Task: estimate the transition-state theory on r2SCAN+rVV10 result for the reaction Ru(chd)(CO)3 → Ru(chd)(CO)2* + CO* (Ru(chd)(CO)3 = tricarbonyl(1,3-cyclohexadiene)ruthenium) at a full inhibitor layer of acetic acid (bound by AcOH → C2H3O2* + ½ H2; 5.6 per nm²) on clean (100) surface of TiN (in-plane cell area 1.78 nm², pressure of the gas 10 Pa) (remark: not checked against measurements; from a constrained structure, not a true saddle; its electronic state is in doubt; the final products' energy is unknown; with estimated vibrations).
Answer: log10(r_net / s⁻¹) per site at 150 °C, competing reactions neglected -40.5, log10(r_net / s⁻¹) per site at 250 °C, competing reactions neglected -33.3 and log10(r_net / s⁻¹) per site at 350 °C, competing reactions neglected -28.4

Task: estimate the transition-state theory on rev-vdW-DF2//r2SCAN+rVV10 result for the reaction [C2H3O2]* + HfCp2Cl2 → Cl* + [C2H3O2]Hf(C5H5)2Cl (HfCp2Cl2 = dichlorobis(cyclopentadienyl)hafnium) at a full inhibitor layer of acetic acid (bound by AcOH + OH* → C2H3O2* + H2O; 3.4 per nm²) on a-SiO₂ with a surface OH coverage of 4.1 per nm² (in-plane cell area 1.45 nm², pressure of the gas 10 Pa) (remark: not checked against measurements; a spectator ligand has slipped on or left its metal; from a constrained structure, not a true saddle; one patch of a glass that a learned potential made; the slab has a lower form; with estimated vibrations).
Answer: log10(r_net / s⁻¹) per site at 150 °C, competing reactions neglected -20.4, log10(r_net / s⁻¹) per site at 250 °C, competing reactions neglected -17.1 and log10(r_net / s⁻¹) per site at 350 °C, competing reactions neglected -14.8

Q: What does transition-state theory on HSE06-D3(BJ)//r2SCAN+rVV10 give for the reaction [C2F3O2]* + Mo(CO)6 → [C2F3O2]Mo(CO)5* + CO at a full inhibitor layer of CF3COOH (bound by CF3COOH + NH2* → C2O2F3* + NH3; 3.4 per nm²) on a-Si₃N₄ with an areal density of 4.3 per nm² for NH₂ and 4.3 per nm² for NH (in-plane cell area 1.16 nm², pressure of the gas 10 Pa) (remark: not checked against measurements; its edge-sharing tetrahedra may be unusually reactive; one patch of a glass that a learned potential made; the slab has a lower form; with estimated vibrations)?
A: The log10(r_net / s⁻¹) per site at 150 °C, competing reactions neglected is -11.8, the log10(r_net / s⁻¹) per site at 250 °C, competing reactions neglected is -9.6 and the log10(r_net / s⁻¹) per site at 350 °C, competing reactions neglected is -8.0.

Task: estimate the transition-state theory on rev-vdW-DF2//r2SCAN+rVV10 result for the reaction C2F3O2* → C2F3O* + O* at a full inhibitor layer of CF3COOH (bound by CF3COOH → C2O2F3* + ½ H2; 6.1 per nm²) on pristine Cu(111) (A = 1.48 nm² per cell) (remark: r2SCAN+rVV10 missed its lab check on layers' densities and losses; faster ways of decomposing weren't searched; other bonds change too; the product can fall back, so it assumes a further step that takes 1 s; the products may lie far above their lowest places).
Answer: log10(r_net / s⁻¹) per site at 150 °C, competing reactions neglected -23.1, log10(r_net / s⁻¹) per site at 250 °C, competing reactions neglected -18.7, log10(r_net / s⁻¹) per site at 350 °C, competing reactions neglected -15.7 and log10(r_net / s⁻¹) per site at 450 °C, competing reactions neglected -13.5

Task: estimate the transition-state theory on HSE06-D3(BJ)//r2SCAN+rVV10 result for the reaction InMe3 → InC2H6* + CH3* (InMe3 = trimethylindium) on a-Al₂O₃ with a surface OH coverage of 7.2 per nm² (in-plane cell area 1.11 nm², pressure of the gas 10 Pa) (remark: r2SCAN+rVV10 missed its lab check on sticking probabilities; includes a surface proton's move; one patch of a glass that a learned potential made; the product can fall back, so it assumes a further step that takes 1 s; the slab has a lower form).
Answer: log10(r_net / s⁻¹) per site at 150 °C, competing reactions neglected -1.1, log10(r_net / s⁻¹) per site at 250 °C, competing reactions neglected -3.0, log10(r_net / s⁻¹) per site at 350 °C, competing reactions neglected -5.0 and log10(r_net / s⁻¹) per site at 450 °C, competing reactions neglected -6.4

Task: estimate the transition-state theory on optB88-vdW//r2SCAN+rVV10 result for the reaction [C2F3O2]* + HfCp(NMe2)3 → NMe2* + [C2F3O2]Hf(C5H5)(NMe2)2* (HfCp(NMe2)3 = (cyclopentadienyl)tris(dimethylamido)hafnium) at a full inhibitor layer of CF3COOH (bound by CF3COOH → C2O2F3* + ½ H2; 6.3 per nm²) on pristine Ru(0001) (in-plane cell area 1.57 nm², pressure of the gas 10 Pa) (remark: not checked against measurements; a surface atom is drawn up, over an unknown barrier; from a constrained structure, not a true saddle; its electronic state is in doubt; the adsorbed precursor is ionized, so this holds only at about one per cell; the final products' energy is unknown; with estimated vibrations).
Answer: log10(r_net / s⁻¹) per site at 150 °C, competing reactions neglected -91.0, log10(r_net / s⁻¹) per site at 250 °C, competing reactions neglected -75.0 and log10(r_net / s⁻¹) per site at 350 °C, competing reactions neglected -64.0

Q: What does transition-state theory on optB88-vdW//r2SCAN+rVV10 give for the reaction [C2H5O]* + Mo(PhEt)2 → [C2H5O]Mo(PhEt)* + PhEt (Mo(PhEt)2 = bis(ethylbenzene)molybdenum) at a full inhibitor layer of ethanol (bound by EtOH → C2H5O* + ½ H2; 6.7 per nm²), less one molecule per cell, on pristine W(110) (in-plane cell area 1.48 nm², pressure of the gas 10 Pa) (remark: not checked against measurements; from a constrained structure, not a true saddle; the reference layer relaxed to a lower form; with estimated vibrations)?
A: The log10(r_net / s⁻¹) per site at 150 °C, competing reactions neglected is -28.4, the log10(r_net / s⁻¹) per site at 250 °C, competing reactions neglected is -23.5 and the log10(r_net / s⁻¹) per site at 350 °C, competing reactions neglected is -20.2.

Task: estimate the transition-state theory on ωB97M-V//r2SCAN+rVV10 result for the reaction O-H* + HfCp2Cl2 → O-Hf(C5H5)2Cl* + HCl (HfCp2Cl2 = dichlorobis(cyclopentadienyl)hafnium) at a full inhibitor layer of butanethiol (bound by BuSH + OH* → C4H9S* + H2O; 3.3 per nm²), less one molecule per cell, on a-HfO₂ with a surface OH coverage of 6.7 per nm² (in-plane cell area 1.19 nm², pressure of the gas 10 Pa) (remark: not checked against measurements; from a constrained structure, not a true saddle; one patch of a glass that a learned potential made; with estimated vibrations).
Answer: log10(r_net / s⁻¹) per site at 150 °C, competing reactions neglected 4.1, log10(r_net / s⁻¹) per site at 250 °C, competing reactions neglected 3.9 and log10(r_net / s⁻¹) per site at 350 °C, competing reactions neglected 3.6